Calculated properties

compound & symmetry & case & method & remark & E$_{f}$ [eV] \\
\hline
MgCdSTe & P3m1 & neutral O interstitial, 36-atom cell, from the pure elements & r2SCAN & - & -0.91 \\
TaCo$_{2}$Ni & P4/mmm, #123 & neutral Co vacancy ($\mathrm{V_{Co}}$), pure-element reservoirs, 32-atom supercell & r2SCAN & - & 1.94 \\
TaRu3 & P63/mmc & neutral Ta-on-Ru antisite, 24-atom cell, Ru-rich & TM & doubtful: it includes the strain energy of another functional's geometry & 0.47 \\
TiMo$_{5}$Al$_{2}$ & R$\bar{3}$m, #166 & neutral Mo vacancy ($\mathrm{V_{Mo}}$) (next to 4 Al, 9 Mo and 1 Ti), pure-element reservoirs, 32-atom supercell & SOGGA11 & doubtful: it includes the strain energy of another functional's geometry & -0.41 \\
Ag2MnAlS4 & I-4 & neutral Ag vacancy (site 1 of 2), 32-atom cell, from the pure elements & MACE-MPA-0 (machine-learned potential) & - & 0.82 \\
In2AlP3 & P21 & neutral Al vacancy, 24-atom cell, from the pure elements & BEEF-vdW & doubtful: it includes the strain energy of another functional's geometry & 3.76 \\
MoRh$_{4}$Pt$_{4}$ & I4/mmm, #139 & neutral Pt vacancy ($\mathrm{V_{Pt}}$), pure-element reservoirs, 27-atom supercell & r2SCAN & - & 1.68 \\
Sr$_{4}$N$_{2}$BrI & R$\bar{3}$m, #166 & neutral Sr vacancy ($\mathrm{V_{Sr}}$) (site 1 of 2), pure-element reservoirs, 32-atom supercell & r2SCAN & - & 4.40 \\
MgScCuZn & F-43m & neutral Zn-on-Sc antisite, 32-atom cell, from the pure elements & PET-OMAD-S (machine-learned potential) & - & 1.51 \\
KMgH$_{9}$C$_{2}$O$_{10}$ & P$\bar{1}$, #2 & neutral H vacancy ($\mathrm{V_{H}}$) (site 1 of 5), pure-element reservoirs, 46-atom supercell & MS-B86bl & doubtful: it includes the strain energy of another functional's geometry & 2.21 \\
La$_{6}$P$_{3}$As$_{2}$Bi & P$\bar{1}$, #2 & neutral As self-interstitial ($\mathrm{As_{i}}$), pure-element reservoirs, 36-atom supercell & WC & doubtful: it includes the strain energy of another functional's geometry & 0.87 \\
Sc$_{4}$SbS$_{3}$ & P6$_{3}$/mmc, #194 & neutral antisite Sb on the Sc sublattice ($\mathrm{Sb_{Sc}}$) (next to 3 S and 3 Sb), pure-element reservoirs, 48-atom supercell & PBEsol & doubtful & 3.23 \\
Ti$_{2}$NbRu$_{6}$Al$_{3}$ & C2/m, #12 & neutral Ru vacancy ($\mathrm{V_{Ru}}$) (next to 4 Al, 1 Nb and 3 Ti), pure-element reservoirs, 24-atom supercell & r²SCAN+D3(BJ)-ATM+SOC & doubtful: it includes the strain energy of another functional's geometry & 2.72 \\
SrRhGe2Si & I4mm & neutral Rh interstitial, 25-atom cell, from the pure elements & PBEsol & - & 0.90 \\
Si2GeSn & I212121 & neutral Sn-on-Si antisite (next to 2 Ge and 2 Si), 32-atom cell, from the pure elements & HSE06 & doubtful: it includes the strain energy of another functional's geometry & 0.16 \\
Y$_{2}$AuIn$_{8}$ & P4/mmm, #123 & neutral Y self-interstitial ($\mathrm{Y_{i}}$), pure-element reservoirs, 33-atom supercell & PBEsol & doubtful & -0.22 \\
MgNiSi & P4/nmm & neutral Mg interstitial, 48-atom cell, from the pure elements & MS-B86bl & doubtful: it includes the strain energy of another functional's geometry & 1.35 \\
CrAl$_{7}$ & Fm$\bar{3}$m, #225 & neutral antisite Cr on the Al sublattice ($\mathrm{Cr_{Al}}$) (next to 12 Al), in the aluminum-rich limit, using a cell of 32 atoms & PET-OMat-S (machine-learned potential) & - & -0.86 \\
LiBaSb & P63/mmc & neutral Li vacancy, 24-atom cell, from the pure elements & GAM & - & 0.75 \\
In7AlP4As4 & Pm & neutral In vacancy (site 7 of 7), 32-atom cell, from the pure elements & HSE06 & doubtful: it includes the strain energy of another functional's geometry & 4.46 \\
Pb$_{3}$SnSSe$_{3}$ & P1, #1 & neutral antisite S on the Pb sublattice ($\mathrm{S_{Pb}}$) (site 2 of 3), pure-element reservoirs, 32-atom supercell & MACE-MPA-0 (machine-learned potential) & - & 2.05 \\
Sc$_{5}$Ir$_{6}$Sn & C2/m, #12 & neutral B interstitial ($\mathrm{B_{i}}$), pure-element reservoirs, 24-atom supercell & r2SCAN & - & 1.96 \\
La$_{2}$PoH$_{4}$ & R$\bar{3}$m, #166 & neutral La vacancy ($\mathrm{V_{La}}$), pure-element reservoirs, 49-atom supercell & PBEsol & - & 6.60 \\
Cs$_{2}$TcF$_{6}$ & P$\bar{3}$m1, #164 & neutral F self-interstitial ($\mathrm{F_{i}}$), pure-element reservoirs, 27-atom supercell & TM & doubtful: it includes the strain energy of another functional's geometry & -2.24 \\
ZrTaIr$_{2}$ & P4/mmm, #123 & neutral antisite Zr on the Ta sublattice ($\mathrm{Zr_{Ta}}$), pure-element reservoirs, 32-atom supercell & HSE06 & doubtful: it includes the strain energy of another functional's geometry & -0.27 \\
Mg$_{2}$Ni$_{3}$As & R$\bar{3}$m, #166 & neutral antisite As on the Ni sublattice ($\mathrm{As_{Ni}}$), pure-element reservoirs, 24-atom supercell & LDA & doubtful: it includes the strain energy of another functional's geometry & 0.93 \\
Sn2Si5C & Pm & neutral Si-on-C antisite, 32-atom cell, from the pure elements & optB88-vdW & doubtful: it includes the strain energy of another functional's geometry & -2.51 \\
Mg$_{5}$Pd & P4/mmm, #123 & neutral Pd vacancy ($\mathrm{V_{Pd}}$), in the palladium-rich limit, using a cell of 24 atoms & PBEsol & - & 1.67 \\
cubic ZrAl$_{3}$ & - & neutral antisite Zr on the Al sublattice ($\mathrm{Zr_{Al}}$), in the aluminum-rich limit, using a cell of 32 atoms & PBEsol & - & 2.41 \\
Zr$_{3}$V$_{2}$Ge$_{3}$ & P6$_{3}$/mcm, #193 & neutral Zr self-interstitial ($\mathrm{Zr_{i}}$), pure-element reservoirs, 32-atom supercell & r2SCAN & - & 3.68 \\
Al$_{2}$GaB$_{3}$N$_{6}$ & P31m, #157 & neutral antisite Ga on the Al sublattice ($\mathrm{Ga_{Al}}$), pure-element reservoirs, 36-atom supercell & PBEsol & - & 1.92 \\
Ti$_{4}$RhCo & P4/mmm, #123 & neutral antisite Rh on the Co sublattice ($\mathrm{Rh_{Co}}$), pure-element reservoirs, 24-atom supercell & HSE06 & doubtful: it includes the strain energy of another functional's geometry & -1.23 \\